Calculated properties

Task: estimate the MACE-MPA-0 (machine-learned potential) result for Gd2MnCo2 (Immm) (remark: not the ground state).
Answer: formation energy -0.14 eV/atom

Q: What does HSE06 give for W2IrRh (Pmm2)?
A: The aggregate shear-wave velocity VS is 3.051 km s⁻¹ and the Debye temperature (elastic) is 414.6 K.

Q: What does HSE06 give for WVSi2C4 (P3m1)?
A: The average volume per atom is 11.1 Å³ per atom.

Task: estimate the LDA result for PtSi4C4Sn (P3m1) (+1.5% biaxial strain in the (11-20) plane).
Answer: electronic density of states near the Fermi level (within about 0.2 eV) 0.150 states/eV per atom

Task: estimate the LDA result for VMnAs (P4/nmm).
Answer: calculated band gap Eg 0.00 eV

Task: estimate the WC result for Y2PtGa3 (Cm).
Answer: electronic density of states near the Fermi level (within about 0.2 eV) 0.461 states/eV per atom

Q: What does PET-OMat-S (machine-learned potential) give for Ag2InGaTe4 (I-42m)?
A: The C44 is 20.09 GPa, the VRH Poisson's ratio is 0.331, the speed of sound (longitudinal, polycrystalline) is 3.159 km s⁻¹, the aggregate shear-wave velocity VS is 1.586 km s⁻¹ and the Debye temperature (elastic) is 164.5 K.

Q: What does PET-OMat-S (machine-learned potential) give for Be2CdPbSe4 (I-4)?
A: The lowest zone-center optical phonon frequency (negative if imaginary) is 48.97 cm⁻¹.